Calculated properties

PBEsol predicts that a two-dimensional (2D) nanosheet of GeGaSbSe (remark: doubtful) has a conduction band minimum below the vacuum level of 4.24 eV.

HSE06 predicts that the (100) surface of orthorhombic EuF3 in Pnma (9.9 Å film) has a conduction band minimum below the vacuum level of 4.42 eV.

TM predicts that the (010) surface of Sn2BiSbSe5 in Cm (11.7 Å film) has a conduction band minimum below the vacuum level of 3.74 eV.

rMS-RPBEl predicts that a two-dimensional (2D) nanosheet of rhombohedral MgTe in R-3m (1 layer) has a conduction band minimum below the vacuum level of 2.64 eV.

r²SCAN+D3(BJ) predicts that a two-dimensional (2D) nanosheet of trigonal BSe in P-3m1 (2 layers) has a conduction band minimum below the vacuum level of 2.75 eV.

PBEsol gives a two-dimensional (2D) nanosheet of HfZr2S3Se3 a conduction band minimum below the vacuum level of 5.20 eV.

r²SCAN+D3(BJ) gives the (11-20) surface of hexagonal Lu2O2Se in P6_3/mmc (5.6 Å film) a conduction band minimum below the vacuum level of 2.75 eV.

PBEsol predicts that the neutral Cr vacancy in a sheet of Cu2CrS4 (28-atom cell) has a conduction band minimum below the vacuum level of 5.47 eV.

PBEsol gives the (11-20) surface of trigonal HgSbP in P3m1 (9.6 Å film) a conduction band minimum below the vacuum level of 4.23 eV.

HISS+SOC gives the (11-20) surface of rhombohedral ordered AlAs0.6Sb0.4 in R3m (8.3 Å film) a conduction band minimum below the vacuum level of 4.03 eV.

r²SCAN+D3(BJ) predicts that a sheet of ZrTi2Sn2Se10 in C2/m (2 layers) has a conduction band minimum below the vacuum level of 5.48 eV.

PBEsol predicts that the (010) surface of orthorhombic BeZnTe2 in Pna2_1 (16.5 Å film) has a conduction band minimum below the vacuum level of 3.27 eV.

HSE06 predicts that the (100) surface of orthorhombic YCoSn in Pnma (3.6 Å film) has a conduction band minimum below the vacuum level of 3.21 eV.

PBEsol+U gives the (110) surface of orthorhombic ZnV2O6 in Amm2 (5.6 Å film) a conduction band minimum below the vacuum level of 5.28 eV.

r²SCAN-L predicts that the (010) surface of orthorhombic SrAu2SnS4 in I222 (19.0 Å film) has a conduction band minimum below the vacuum level of 4.04 eV.

HSE12s gives a two-dimensional (2D) nanosheet of monoclinic VSCl in C2/m (2 layers) (remark: doubtful: this k-mesh is coarse for a metal) a conduction band minimum below the vacuum level of 4.55 eV.

LDA predicts that a two-dimensional (2D) nanosheet of trigonal GaAlSeS in P-3m1 (2 layers) has a conduction band minimum below the vacuum level of 4.65 eV.

r²SCAN+D3(BJ)-ATM predicts that the (110) surface of tetragonal NaTaN2 in I-42d (7.5 Å film) has a conduction band minimum below the vacuum level of 2.66 eV.

WC predicts that the (11-20) surface of alpha-Zr2N2S (3.6 Å film) has a conduction band minimum below the vacuum level of 3.86 eV.

PBEsol predicts that the (11-20) surface of rhombohedral CsAcTe2 in R-3m (9.7 Å film) has a conduction band minimum below the vacuum level of 2.46 eV.

sX-LDA gives the (110) surface of tetragonal Ag2SiAs2 in I-42d (14.4 Å film) a conduction band minimum below the vacuum level of 4.13 eV.

HSE12s predicts that the (11-20) surface of hexagonal LaSF in P-6m2 (12.3 Å film) has a conduction band minimum below the vacuum level of 2.99 eV.

PBEsol gives the (001) surface of NaCdSbS3 in C2/c (16.5 Å film) a conduction band minimum below the vacuum level of 3.20 eV.

In experiments on CuGaSe2 (I-42d), the electron affinity is 4 eV. rSCAN predicts that the (110) surface of chalcopyrite CuGaSe2 in I-42d (5.9 Å film) has a conduction band minimum below the vacuum level of 4.78 eV.

r²SCAN gives the (11-20) surface of trigonal GaBN2 in P3m1 (5.7 Å film) a conduction band minimum below the vacuum level of 3.10 eV.

LDA predicts that the (001) surface of pyrite-type GeN2 (11.7 Å film) has a conduction band minimum below the vacuum level of 4.02 eV.

PBEsol predicts that the (110) surface of SnGe3 in I-42d (4.2 Å film, hydrogen-capped) has a conduction band minimum below the vacuum level of 3.27 eV.

BLYP gives a two-dimensional (2D) nanosheet of Mo3S2Se4 (remark: doubtful) a conduction band minimum below the vacuum level of 3.60 eV.

r²SCAN predicts that the (100) surface of Sr2Ti2Bi2OF2 in I4/mmm (4.1 Å film) has a conduction band minimum below the vacuum level of 3.18 eV.

HSEsol predicts that the (11-20) surface of rhombohedral LiSn3BiTe5 in R3m (8.8 Å film) has a conduction band minimum below the vacuum level of 3.82 eV.

vdW-DF3-opt1 predicts that the (110) surface of monoclinic HgZn2S3 in P2_1 (11.4 Å film) has a conduction band minimum below the vacuum level of 4.60 eV.

HLE17 predicts that the (010) surface of monoclinic GaAlBAs3 in Cm (9.4 Å film) has a conduction band minimum below the vacuum level of 4.90 eV.